Within rev-vdW-DF2, an ordered monolayer of the carboxylic acid C13H10O2 (R-COOH → RCOO* + ½ H2, R = biphenyl-4-yl) on pristine Ni(111) (packing density 3.21 molecules/nm², 1 per supercell) (remark: not checked against measurements; uncertain by about 0.2 μB) is found to have a change in slab spin moment due to the molecular overlayer (ferromagnetic state) of 0.1 μB per molecule.
Within HSE06 (partly with r²SCAN force constants) + T-matrix and Boltzmann transport, interstitial Au in beta-Si3N4 (P63/m) (charge +1, no free-carrier scattering, 1e20 defects/cm³, averaged over directions) (remark: the same calculation in r2SCAN missed its lab check on dopants that give free carriers; the defect's scattering is probably a little low; this method makes the pure crystal's conductivity far too high) is found to have a κ$_{lat}$ at room temperature with boundary scattering (L = 20 nm) of 22.9 W m-1 K-1, a κ$_{lat}$ at room temperature with boundary scattering (L = 100 nm) of 53.5 W m-1 K-1 and a κ$_{lat}$ at room temperature with boundary scattering (L = 1000 nm) of 92.0 W m-1 K-1.
Within RPBE//rev-vdW-DF2, SiCl$_2$I* dissociation to SiCl$_2$* + I* on the CoSi$_2$(110) surface exposing both Co and Si (remark: not checked against measurements) is found to have a reaction energy with each species adsorbed separately of 0.05 eV.
Substitutional gold paired with substitutional selenium (Au$_\text{Si}$–Se$_\text{Si}$) in Si-I (q = +1, S = 1, approx. C3v) was studied in DD-PBE0 on HSE06 geometries (remark: the ground state is unsure), where its total spin population on the Au atoms equals 0.35 electrons, its total spin population on the Se atoms equals 0.02 electrons and its total spin population on the Si atoms equals 1.63 electrons.
RuCp2 adsorbed on chlorinated α-Al2O3(0001), with 5.1 terminal Cl and 5.1 bridging OH per nm² (coverage 0.73 per nm², intact) was studied in r²SCAN+rVV10 (remark: not checked against measurements), where its adsorption energy (negative if bound) equals -0.33 eV.
Substitutional aluminum (Al$_\text{C}$) in cubic diamond (C) (M$_{tot}$ = 1 μ_B at q = 0, M$_{tot}$ = 0 μ_B at q = -1) was studied in r2SCAN (remark: from an extrapolated curve; such values missed their lab check), where its E$_{rel}$ (q = 0, from the q = -1 geometry) equals 0.07 eV and its electron–phonon coupling strength (Huang–Rhys factor) in charge state 0, from the geometry of charge state -1 equals 0.67.
Within LAK on r²SCAN geometries, an O atom (bonded to 2 In and 1 Ga; to 2 In and 2 Ga without the defect; 3.11 Å from the defect) at an O vacancy holding one H (charge -1; as H on metal; the missing O was bonded to 1 Ga and 3 Zn; nearest metals Zn at 1.6 Å, Zn at 1.8 Å, Ga at 1.9 Å, Zn at 2.0 Å and In at 3.4 Å) in amorphous InGaZnO4 (remark: such values missed their lab check; a learned potential made the glass; metals trap two of the electrons, and in HSE06 such forms are almost never as stable as charge +1; the sign means little, as η is near 1) is found to have a ¹⁷O quadrupole coupling constant (C_Q) of -3.50 MHz.
Within r²SCAN+rVV10//rev-vdW-DF2, an adlayer of CH3O on Al-terminated D023-ZrAl3(110) (1.47 nm² cell) (remark: not checked against measurements; the surface itself rearranges; at best metastable in rev-vdW-DF2; may be far too high, as forms that rebuild the surface were set aside) is found to have a mean formation energy per adsorbate at 12.2 per nm², referenced to CH$_4$(g), H$_2$O(g) and H$_2$(g) of 0.04 eV and a mean formation energy per adsorbate at 16.3 per nm², referenced to CH$_4$(g), H$_2$O(g) and H$_2$(g) of 0.99 eV.
Within ωB97M-V//ωB97X-D3(BJ), the gas-phase addition pathway from MoO$_2$Br$_2$ + HF to MoO(OH)Br$_2$F (remark: not checked against measurements) is found to have an enthalpic barrier at 298 K from infinitely separated reactants along the singlet reaction path of 56.7 kJ mol⁻¹.
As on Si's site next to Sc on Si's site in 4H-SiC (P63mc) (4H polytype, charge +1, spin 1/2, on the hexagonal site of Si and the quasi-cubic site of Si, about Cs symmetry, nucleus: Si with 4 C at 1.87 to 1.89 Å, 4.5 Å from the atom with the most spin, mean of 2 alike) was studied in r²SCAN on HSE06 geometries, where its ∫(ρ↑ − ρ↓) dV over the atom's Voronoi cell equals 0.011 electrons.
Within transition-state theory on RPBE with PBEsol's prefactor, a single In adatom at an A step (with a square microfacet) of Rh(111) (remark: the same calculation in r2SCAN+rVV10 missed its lab check on barriers; the prefactor is assumed, and may be tenfold off) is found to have a per-path rate constant for interlayer exchange down the step at 25 °C of 0.017 s⁻¹, a per-path rate constant for interlayer exchange down the step at 100 °C of 11 s⁻¹, a per-path rate constant for interlayer exchange down the step at 250 °C of 16000 s⁻¹ and a per-path rate constant for interlayer exchange down the step at 400 °C of 910000 s⁻¹.
A free-standing 1.08 nm diameter [2-1-10] nanowire of NbSi2 (P6222) (30 atoms per repeat, as Nb10Si20) was studied in r2SCAN (remark: partly reconstructed from the ideal cut; magnetic here, unlike the bulk, perhaps spuriously), where its average relaxation-induced bond strain with respect to the ideal as-cut geometry equals -1.4 % and its max. NW cross-sectional width (nucleus to nucleus) equals 10.4 Å.